molybdenum at the Σ5 (210)[001] symmetric tilt grain boundary in fcc copper, solute swapped for a Cu atom 1.7 Å from the plane of the boundary, one per 0.86 nm² of boundary area by r2SCAN (remark: this method missed its lab check) → segregation energy from a substitutional site in bulk Cu (negative if bound) -0.34 eV